Computed values

Compound	Symmetry	System	Functional	Remark	Result
Pb$_2$FeBiO$_6$	C2/m	-	DFT (LDA)	not the ground state	mean density of states in a window of roughly ±0.2 eV centred on E$_F$ 0.147 states/eV per atom; DOS spin polarization near E$_F$ -15.82 %; maximum spin magnetic moment on a single atom 2.236 μ_B
Mg3Ir2Cu	Cmmm	(100) surface, 8.6 Å film	mBEEF	-	mean density of states in a window of roughly ±0.2 eV centred on E$_F$ 0.422 states/eV per atom
Sr$_2$IrO$_3$	Immm	(100) facet, slab thickness = 5.5 Å	HSEsol	-	mean density of states in a window of roughly ±0.2 eV centred on E$_F$ 0.314 states/eV per atom
MnCu2Ga	Fm-3m	-	BEEF-vdW	-	mean density of states in a window of roughly ±0.2 eV centred on E$_F$ 0.323 states/eV per atom; average v$_F$ 7.559 10⁵ m/s; DOS spin polarization near E$_F$ -0.47 %; maximum spin magnetic moment on a single atom 3.438 μ_B
Ta$_8$Ag	I4/mmm	-	WC	-	mean density of states in a window of roughly ±0.2 eV centred on E$_F$ 0.888 states/eV per atom
Ti$_3$Nb$_2$Al$_2$	R$\bar{3}$m	(0001) facet, slab thickness = 20.0 Å	AM05	-	mean density of states in a window of roughly ±0.2 eV centred on E$_F$ 1.180 states/eV per atom
ScTiN	Pnma	(100) surface, 10.6 Å film	vdW-DF-cx	doubtful: the cells may differ in a second way, such as a distortion that only some of them made, so their differences needn't come from the stated change	mean density of states in a window of roughly ±0.2 eV centred on E$_F$ 0.848 states/eV per atom
Y$_2$Pd$_2$In	P4/mbm	(100) facet, slab thickness = 7.7 Å	HISS	doubtful	mean density of states in a window of roughly ±0.2 eV centred on E$_F$ 0.498 states/eV per atom
HfPt3Pd4	Immm	-	OFR2	-	mean density of states in a window of roughly ±0.2 eV centred on E$_F$ 0.882 states/eV per atom
Ca$_2$LaN$_2$	R$\bar{3}$m	-	HISS	-	mean density of states in a window of roughly ±0.2 eV centred on E$_F$ 0.127 states/eV per atom
Zr$_2$TiRh$_3$	Immm	-	DFT (PBEsol)	-	mean density of states in a window of roughly ±0.2 eV centred on E$_F$ 0.484 states/eV per atom; polycrystalline shear modulus in the Voigt-Reuss-Hill approximation 64.05 GPa; Young's modulus (Voigt–Reuss–Hill average) 172.4 GPa; polycrystalline Poisson's ratio ν (Hill average) 0.346; isotropic aggregate V$_P$ 5.497 km/s; speed of sound (shear waves, polycrystal) 2.670 km/s
CaLaAuZn	F$\bar{4}$3m	(110) facet, slab thickness = 5.2 Å	DFT (r2SCAN)	-	mean density of states in a window of roughly ±0.2 eV centred on E$_F$ 0.878 states/eV per atom